{"compound": "AlPd6La2 (10-10) surface", "space_group": "P-3m1", "system": "19.8 Å thick film", "method": "r2SCAN+SOC", "remark": "doubtful: it includes the strain energy of another functional's geometry", "surface formation energy [J/m^2]": 1.34}
{"compound": "MoNb4CN4", "space_group": "P3m1", "system": "neutral Mo monovacancy, 40-atom supercell, elemental reference states", "method": "r2SCAN+D3(BJ)-ATM+SOC", "remark": "doubtful: it includes the strain energy of another functional's geometry", "defect formation enthalpy ΔHf [eV]": 5.21}